Simulation summary

Crystal, Symmetry, System, Functional, Remark, Result
L12 MgAg3, Pm-3m, -, PBEsol + Boltzmann transport with electron-phonon scattering, the same calculation in r2SCAN missed its lab check, "resistivity due to electron-phonon scattering at 295 K 2.95 micro-ohm cm; λ_mfp at 295 K, from ρλ/ρe-ph 29.0 nm"
HfAu3 intermetallic, Pmmn, axes a < c < b, r2SCAN + Boltzmann transport with electron-phonon scattering, this method missed its lab check, "phonon-limited electrical resistivity along a at 295 K 21.7 micro-ohm cm; b-axis phonon-limited resistivity at 295 K 14.4 micro-ohm cm; electron-phonon resistivity at 295 K along [001] 34.3 micro-ohm cm; phonon-limited electrical resistivity at 295 K from the direction-averaged conductivity 20.8 micro-ohm cm; λ_mfp at 295 K, from ρλ/ρe-ph 6.82 nm"
LuAg2 intermetallic, I4/mmm, -, PBEsol + Boltzmann transport with electron-phonon scattering, the same calculation in r2SCAN missed its lab check, "phonon-limited electrical resistivity along a at 295 K 7.23 micro-ohm cm; electron-phonon resistivity at 295 K along [001] 7.47 micro-ohm cm; phonon-limited electrical resistivity at 295 K from the direction-averaged conductivity 7.30 micro-ohm cm; λ_mfp at 295 K, from ρλ/ρe-ph 21.5 nm"
TiP, P63/mmc, -, r2SCAN + Boltzmann transport with electron-phonon scattering, this method missed its lab check, "phonon-limited electrical resistivity along a at 295 K 24.4 micro-ohm cm; electron-phonon resistivity at 295 K along [001] 35.4 micro-ohm cm; phonon-limited electrical resistivity at 295 K from the direction-averaged conductivity 27.2 micro-ohm cm; λ_mfp at 295 K, from ρλ/ρe-ph 8.22 nm"
B2 TiOs, Pm-3m, -, RPBE + Boltzmann transport with electron-phonon scattering, the same calculation in r2SCAN missed its lab check, "resistivity due to electron-phonon scattering at 295 K 4.47 micro-ohm cm; λ_mfp at 295 K, from ρλ/ρe-ph 46.8 nm"
LiRuIn2 intermetallic, Fm-3m, -, PBEsol + Boltzmann transport with electron-phonon scattering, the same calculation in r2SCAN missed its lab check, "resistivity due to electron-phonon scattering at 295 K 10.2 micro-ohm cm; λ_mfp at 295 K, from ρλ/ρe-ph 9.65 nm"
cubic rhodium monosilicide, P2_13, -, r2SCAN + Boltzmann transport, this method missed its lab check, resistivity due to electron-phonon scattering at 295 K 64.2 micro-ohm cm; resistivity due to electron-phonon scattering at 373 K 78.5 micro-ohm cm; resistivity due to electron-phonon scattering at 673 K 112 micro-ohm cm
LaAu intermetallic, Cmcm, axes a < c < b, r2SCAN + Boltzmann transport with electron-phonon scattering, this method missed its lab check, "phonon-limited electrical resistivity along a at 295 K 21.8 micro-ohm cm; b-axis phonon-limited resistivity at 295 K 26.6 micro-ohm cm; electron-phonon resistivity at 295 K along [001] 22.6 micro-ohm cm; phonon-limited electrical resistivity at 295 K from the direction-averaged conductivity 23.5 micro-ohm cm; λ_mfp at 295 K, from ρλ/ρe-ph 6.98 nm"
gamma-zirconium monohydride, -, -, RPBE + Boltzmann transport with electron-phonon scattering, the same calculation in r2SCAN missed its lab check, "phonon-limited electrical resistivity along a at 295 K 37.5 micro-ohm cm; electron-phonon resistivity at 295 K along [001] 16.8 micro-ohm cm; phonon-limited electrical resistivity at 295 K from the direction-averaged conductivity 26.6 micro-ohm cm; λ_mfp at 295 K, from ρλ/ρe-ph 5.01 nm"
Os2Al3 intermetallic, I4/mmm, -, RPBE + Boltzmann transport, the same calculation in r2SCAN missed its lab check, phonon-limited electrical resistivity along a at 295 K 11.4 micro-ohm cm; electron-phonon resistivity at 295 K along [001] 49.3 micro-ohm cm; directionally averaged electron-phonon resistivity at 295 K 15.3 micro-ohm cm
Cu2ZrIn, Fm-3m, -, PBEsol + Boltzmann transport with electron-phonon scattering, the same calculation in r2SCAN missed its lab check, "resistivity due to electron-phonon scattering at 295 K 15.3 micro-ohm cm; λ_mfp at 295 K, from ρλ/ρe-ph 8.39 nm"
ZrGa2 intermetallic, Cmmm, axes a < c < b, r2SCAN + Boltzmann transport with electron-phonon scattering, this method missed its lab check, "phonon-limited electrical resistivity along a at 295 K 16.9 micro-ohm cm; b-axis phonon-limited resistivity at 295 K 18.8 micro-ohm cm; electron-phonon resistivity at 295 K along [001] 29.5 micro-ohm cm; phonon-limited electrical resistivity at 295 K from the direction-averaged conductivity 20.5 micro-ohm cm; λ_mfp at 295 K, from ρλ/ρe-ph 8.93 nm"
chromium diphosphide, C2/m, axes b < c < a, r2SCAN + Boltzmann transport with electron-phonon scattering, this method missed its lab check, "phonon-limited electrical resistivity at 295 K from the direction-averaged conductivity 46.4 micro-ohm cm; λ_mfp at 295 K, from ρλ/ρe-ph 7.55 nm"
fluorite-type cobalt disilicide, -, -, r2SCAN + Boltzmann transport with electron-phonon scattering, this method missed its lab check, "resistivity due to electron-phonon scattering at 295 K 8.77 micro-ohm cm; λ_mfp at 295 K, from ρλ/ρe-ph 10.6 nm"
PtPb intermetallic, P6_3/mmc, -, r2SCAN + Boltzmann transport, this method missed its lab check, phonon-limited electrical resistivity along a at 295 K 13.6 micro-ohm cm; electron-phonon resistivity at 295 K along [001] 28.2 micro-ohm cm; directionally averaged electron-phonon resistivity at 295 K 16.4 micro-ohm cm
AuCu3-type YSn3, Pm-3m, -, RPBE + Boltzmann transport with electron-phonon scattering, the same calculation in r2SCAN missed its lab check; the phonons aren't converged, "resistivity due to electron-phonon scattering at 295 K 26.1 micro-ohm cm; λ_mfp at 295 K, from ρλ/ρe-ph 3.69 nm"